First-principles data

When CuMnInSe$_{3}$ (Cm) is calculated with r2SCAN+rVV10, the largest magnetic moment from the spin density integrated over an atomic sphere is 4.21 Bohr magnetons.
We ran r2SCAN+U+rVV10 on TlAgCrCl6 (C2) and found that its largest magnetic moment from the spin density integrated over an atomic sphere is 2.71 Bohr magnetons.
When FeNi2Al4 (R-3m) is calculated with r²SCAN, the largest magnetic moment from the spin density integrated over an atomic sphere is 1.87 Bohr magnetons.
We ran r2SCAN+U on Li$_{3}$FeIrO$_{5}$ (P$\bar{1}$) and found that its largest magnetic moment from the spin density integrated over an atomic sphere is 3.90 Bohr magnetons.
We ran r2SCAN+U on LiBa$_{2}$PuO$_{6}$ (Fm$\bar{3}$m) and found that its largest magnetic moment from the spin density integrated over an atomic sphere is 1.23 Bohr magnetons.
When La$_{3}$Cr$_{2}$N$_{6}$ (I4/mmm) is calculated with r²SCAN, the largest magnetic moment from the spin density integrated over an atomic sphere is 1.23 Bohr magnetons.
When Cr$_{8}$N (P4$_{2}$/mnm) is calculated with r²SCAN, the largest magnetic moment from the spin density integrated over an atomic sphere is 2.45 Bohr magnetons, the mean spin splitting ⟨ΔE$_{s}$⟩ of the filled bands (topmost 1 eV) is 0.081 eV, the splitting between spin-up and spin-down bands averaged over the bottom 1 eV of empty states is 0.026 eV, the maximum spin polarisation of the current is 77 % and the energy of the lowest competing magnetic order relative to the lowest altermagnetic order is 107 meV per magnetic atom.
We ran r2SCAN+rVV10 on Rb$_{2}$TcI$_{6}$ (Fm$\bar{3}$m) and found that its largest magnetic moment from the spin density integrated over an atomic sphere is 2.35 Bohr magnetons.
We ran r2SCAN+rVV10 on CrSbS$_{4}$ (C2/m) and found that its largest magnetic moment from the spin density integrated over an atomic sphere is 2.68 Bohr magnetons.
When Hf6MnSb2 (P-62m) is calculated with r²SCAN, the largest magnetic moment from the spin density integrated over an atomic sphere is 2.65 Bohr magnetons.
We ran r2SCAN+U on Mg2VWO6 (P21/c) and found that its largest magnetic moment from the spin density integrated over an atomic sphere is 1.53 Bohr magnetons, its mean spin splitting ⟨ΔE$_{s}$⟩ of the filled bands (topmost 1 eV) is 0.050 eV, its splitting between spin-up and spin-down bands averaged over the bottom 1 eV of empty states is 0.077 eV and its energy of the lowest competing magnetic order relative to the lowest altermagnetic order is 9.5 meV per magnetic atom.
When Cs2MnF5 (P4/mmm) is calculated with r2SCAN+U, the largest magnetic moment from the spin density integrated over an atomic sphere is 3.29 Bohr magnetons.